Calculations on W substituting for Ta in HfTa2C3 (P-3m1) (1 in 8) with DFT (PBE) yield an a-axis lattice constant of 3.199 angstrom, a unit-cell parameter c of 7.815 angstrom, a doped-site bond distance d_avg, averaged over the 6 nearest neighbours of 2.235 angstrom and a volumetric strain based on volume per atom of -0.613 %. With r2SCAN meta-GGA, we obtain for cadmium antimonide (Pbca) an a-axis lattice constant of 6.543 angstrom, a b of 8.326 angstrom, a unit-cell parameter c of 8.638 angstrom, a calculated density of 6.610 g cm⁻³, a mean NN distance of 2.829 angstrom and a shortest interatomic contact of 2.827 angstrom. In the lab, CdSb (Pbca) shows a = 6.47 Å (300 K, on the paper's own axes) and a density of 6.92 g/cm³ (300 K). With DFT (PBEsol), we obtain for the point defect As_N in rock salt titanium mononitride (Fm-3m) (1/16 substitution) an a-axis lattice constant of 4.275 angstrom, a doped-site bond distance d_avg, averaged over the 6 nearest neighbours of 2.327 angstrom and a volumetric strain based on volume per atom of 4.989 %. Calculations on the point defect O_N (next to 3 Al and 1 In) in Sc2InAl3N6 (P31m) (1/18 substitution) with DFT (PBEsol) yield an a-axis lattice constant of 5.659 angstrom, a unit-cell parameter c of 5.431 angstrom, a doped-site bond distance d_avg, averaged over the 4 nearest neighbours of 2.103 angstrom and a volumetric strain based on volume per atom of 0.506 %. With PBE+D3(BJ), we obtain for MoSTe (P3m1) an a-axis lattice constant of 3.320 angstrom and a unit-cell parameter c of 25.72 angstrom. Calculations on Au substituting for Pb in La2PbS4 (I-42d) (1 in 4) with DFT (PBEsol) yield an a-axis lattice constant of 8.643 angstrom, a unit-cell parameter c of 8.734 angstrom, a doped-site bond distance d_avg, averaged over the 8 nearest neighbours of 2.981 angstrom and a volumetric strain based on volume per atom of 0.038 %. With rev-vdW-DF2, we obtain for the point defect As_S (3-fold site) in antimony(III) sulfide (R-3m) (1/21 substitution) an a-axis lattice constant of 3.913 angstrom, a unit-cell parameter c of 27.37 angstrom, a doped-site bond distance d_avg, averaged over the 3 nearest neighbours of 2.767 angstrom and a volumetric strain based on volume per atom of -0.442 %. With DFT (PBEsol), we obtain for MgCd3Zn4O8 (P3m1) an a-axis lattice constant of 6.726 angstrom and a unit-cell parameter c of 5.470 angstrom. Calculations on HfTaNbVC4 (R3m) with DFT (PBEsol) yield an a-axis lattice constant of 3.125 angstrom, a unit-cell parameter c of 30.41 angstrom, a calculated density of 10.68 g cm⁻³, a mean NN distance of 2.187 angstrom and a mean Hf–neighbor distance (6 nearest neighbors) of 2.260 angstrom. With DFT (PBE), we obtain for the point defect Sn_Al (11-fold site) in Cu2Al3 (P-3m1) (dopant: Sn, 16.7%) an a-axis lattice constant of 4.175 angstrom, a unit-cell parameter c of 5.365 angstrom, a doped-site bond distance d_avg, averaged over the 11 nearest neighbours of 2.949 angstrom and a volumetric strain based on volume per atom of 7.521 %. Calculations on Sn substituting for Ti in Sr2TiTaO6 (P4/mmm) (1 in 4) with r2SCAN meta-GGA yield an a-axis lattice constant of 4.002 angstrom, a unit-cell parameter c of 8.012 angstrom, a doped-site bond distance d_avg, averaged over the 6 nearest neighbours of 2.032 angstrom and a volumetric strain based on volume per atom of 1.432 %. With DFT (PBE), we obtain for the point defect Ca_Y in KYC4 (C2/m) (1/6 substitution) an a-axis lattice constant of 8.281 angstrom, a b of 3.901 angstrom, a unit-cell parameter c of 7.659 angstrom, a doped-site bond distance d_avg, averaged over the 6 nearest neighbours of 2.664 angstrom and a volumetric strain based on volume per atom of 1.113 %.